First-principles data

compound, space group, case, theory, remark, defect formation energy [eV]
strontium hydride bromide, #129, "neutral native Br interstitial, supercell size: 24 atoms, reference: pure elements", r2SCAN, doubtful: a label or description may not fit the structure that was computed, 0.77
RuGa3, P42/mnm, "neutral Ru vacancy, 32-atom cell, Ru-rich", PET-MAD-S 1.6 (machine-learned potential), -, 3.15
HfZr2N3, Cm, "neutral N vacancy (site 1 of 6), 36-atom cell, from the pure elements", r²SCAN+D3(BJ)-ATM, doubtful: it includes the strain energy of another functional's geometry, 3.82
ordered K0.8Na0.2Cl, #12, "neutral Li interstitial, supercell size: 30 atoms, reference: pure elements", PET-OMat-S (machine-learned potential), -, 0.54
ordered GaP0.5As0.5, #115, "neutral P-on-As antisite defect, supercell size: 32 atoms, reference: pure elements", rSCAN, doubtful: it includes the strain energy of another functional's geometry, -0.05
alpha-Si3N4, P31c, "neutral Si vacancy (site 2 of 2), 28-atom cell, N-rich", LDA, doubtful: it includes the strain energy of another functional's geometry, 8.51
NbMo3S8, Pmm2, "neutral S vacancy (site 2 of 4), 24-atom cell, from the pure elements", PET-MAD-S 1.6 (machine-learned potential), doubtful: it includes the strain energy of another functional's geometry, 2.98
B4SbP3, #215, "neutral P vacancy, supercell size: 32 atoms, reference: pure elements", PET-OMat-S (machine-learned potential), -, 5.19
Pt3TeSe5, #156, "neutral Se vacancy (site 5 of 5), supercell size: 36 atoms, reference: pure elements", rev-vdW-DF2, doubtful: it includes the strain energy of another functional's geometry, 1.89
Cu2InScO4, #164, "neutral Sc vacancy, supercell size: 32 atoms, reference: pure elements", SevenNet-l3i5 (machine-learned potential), -, 10.43
orthorhombic barium orthosilicate, -, "neutral O vacancy (site 1 of 3), supercell size: 28 atoms, reference: pure elements", PBEsol, -, 5.78
cupric oxide, #131, "neutral Cu vacancy, supercell of 32 atoms, under copper-rich conditions", PBEsol, doubtful, 1.41